First-principles data

Q: What does transition-state theory on HSE06-D3(BJ)//r²SCAN+rVV10 with a CCSD(T) cluster correction give for the reaction O-AlMeCl* + N2H4 → O-AlCl(NHNH2)* + CH4 (co-reactant's ligand exchange; following O-H* + AlMe2Cl → O-AlMeCl* + CH4; the grafted Al is bonded to one O and one OH of the surface) on SiO2(101) (α-cristobalite, 4.9 single silanols/nm²) (slab area 1.63 nm² per cell) (remark: r2SCAN+rVV10 missed its lab check on barriers; a lower path may exist)?
A: The log10 of the reaction rate per free site (s⁻¹) from the gas phase at 1 Torr and 300 °C is -1.1, the log10 of the reaction rate per free site (s⁻¹) from the gas phase at 1 Torr and 400 °C is -0.8, the log10 of the rate constant (s⁻¹) for reaction from the adsorbed state at 100 °C is -7.2, the log10 of the rate constant (s⁻¹) for reaction from the adsorbed state at 200 °C is -3.2, the log10 of the rate constant (s⁻¹) for reaction from the adsorbed state at 300 °C is -0.6 and the log10 of the rate constant (s⁻¹) for reaction from the adsorbed state at 400 °C is 1.2.